DFT-PBEsol predicts that the (110) surface of MgHf2Ir3 (P4/mmm) (4.4 Å film) has an E_vac − E_F of 4.18 eV.
r2SCAN+rVV10 predicts that a (100) slab of CoCu4Al5 (C2/m, no. 12) (5.0 Å thick layer) has an E_vac − E_F of 4.00 eV.
DFT-r2SCAN gives the (10-11) surface of Co4Cu (R-3m) (4.2 Å film) an E_vac − E_F of 4.49 eV.
DFT (LDA) predicts that a (110) slab of La2H5 (I4_1/amd, no. 141) (7.8 Å thick layer) has an E_vac − E_F of 2.28 eV.
DFT-PBEsol predicts that the (10-10) surface of Hf6AuAs2 (P-62m) (6.4 Å film) has an E_vac − E_F of 4.01 eV.
DFT (LDA) predicts that a (100) slab of TiSnSb (Fddd, no. 70) (8.2 Å thick layer) has an E_vac − E_F of 4.42 eV.
DFT-PBEsol predicts that a (110) slab of VNi2Zn (P4/mmm, no. 123) (9.0 Å thick layer) has an E_vac − E_F of 4.61 eV.
r2SCAN+D3(BJ)-ATM predicts that a (100) slab of ScSeS (P2_1, no. 4) (3.7 Å thick layer) (remark: doubtful: the cell's symmetry or starting geometry may have kept it from a lower structure) has an E_vac − E_F of 4.63 eV.
DFT-r2SCAN predicts that Br substituting for Te (Br(Te)) (site 2 of 3) in a sheet of bismuth telluride (Bi2Te3) (1 out of 18) (remark: doubtful) has an E_vac − E_F of 4.10 eV.
r2SCAN+D3(BJ)-ATM predicts that a (100) slab of AgSn (I4/m, no. 87) (15.9 Å thick layer) has an E_vac − E_F of 4.25 eV.
r2SCAN+SOC gives a (10-10) slab of Sc3Rh2PdGa3 (P-62m, no. 189) (18.6 Å thick layer) an E_vac − E_F of 3.87 eV.
DFT-HSE06 gives a (001) slab of Cu2InSn (Pmmn, no. 59) (7.1 Å thick layer) an E_vac − E_F of 3.83 eV.
DFT-PBEsol gives the (100) surface of CaMnSb2 (P4/nmm) (8.6 Å film) (remark: not the ground state) an E_vac − E_F of 3.72 eV.
vdW-DF2 predicts that a sheet of TiNiSnS3 (P21/m) (1 layer) has an E_vac − E_F of 4.21 eV.
DFT-r2SCAN predicts that a (110) slab of Hf3Mn2Ag (P4/mmm, no. 123) (8.8 Å thick layer) (remark: doubtful) has an E_vac − E_F of 4.06 eV.
DFT-PBEsol predicts that a (001) slab of Zr2Ge (P4/nmm, no. 129) (7.7 Å thick layer) has an E_vac − E_F of 3.16 eV.
DFT (LDA) gives a (010) slab of La5FeAg2 (Pbam, no. 55) (12.2 Å thick layer) an E_vac − E_F of 3.28 eV.
HISS+SOC predicts that a (10-10) slab of Ti2RuAl3 (P6_3/mmc, no. 194) (13.2 Å thick layer) has an E_vac − E_F of 3.79 eV.
DFT-r2SCAN gives the (100) surface of TaRu (Cmmm) (12.2 Å film) an E_vac − E_F of 3.91 eV.
DFT (LDA) gives a (0001) slab of TaNb2Co9 (R-3m, no. 166) (18.5 Å thick layer) an E_vac − E_F of 4.79 eV.
DFT-r2SCAN predicts that a (100) slab of Ga2Sn2Bi (P4/mbm, no. 127) (12.8 Å thick layer) has an E_vac − E_F of 4.06 eV.
DFT-PBEsol gives a (110) slab of PdCuZnAl (P4mm, no. 99) (10.7 Å thick layer) an E_vac − E_F of 4.77 eV.
DFT (LDA) predicts that O substituting for N in a sheet of HfNAt (1 in 8) (remark: doubtful) has an E_vac − E_F of 3.57 eV.
HISS gives a (10-10) slab of HfZr2 (P6/mmm, no. 191) (4.3 Å thick layer) an E_vac − E_F of 3.27 eV.
DFT-PBEsol predicts that a (010) slab of Ti4In (Immm, no. 71) (5.8 Å thick layer) has an E_vac − E_F of 3.85 eV.
DFT-r2SCAN gives the (11-20) surface of CaScPt2Ga2 (P-3m1) (6.6 Å film) an E_vac − E_F of 3.62 eV.
DFT-PBEsol gives a (10-11) slab of BaGa3 (P6_3/mmc, no. 194) (7.3 Å thick layer) an E_vac − E_F of 3.47 eV.
DFT-r2SCAN predicts that a (100) slab of Cs3PtO4 (I4/mmm, no. 139) (13.5 Å thick layer) has an E_vac − E_F of 4.19 eV.
rVV10 predicts that an atomically thin sheet of Hf2TiSe2Te4 (C2/m, no. 12) (2-layer stack) has an E_vac − E_F of 5.05 eV.
DFT-r2SCAN gives a (11-20) slab of La6Co2Pd (P-31m, no. 162) (10.4 Å thick layer) an E_vac − E_F of 2.57 eV.
DFT-r2SCAN predicts that the (110) surface of CaLa4Y (P4/mmm) (10.4 Å film) has an E_vac − E_F of 2.77 eV.
WC gives a (110) thin film of NbAu2Ag (t ≈ 8 Å, outermost Ag atoms replaced with Zn) an E_vac − E_F of 4.58 eV.